Computed values

compound & case & theory & remark & free-surface segregation energy, ΔE_seg^FS, relative to substitutional solute in bulk Cu, with the solute where cleavage leaves it (negative = segregation favored) [eV] \\
\hline
S-doped Σ7(111) twist grain boundary in fcc Cu & Γ = 1/1.16 atoms/nm² & DFT (r2SCAN) & not checked against measurements & -1.53 \\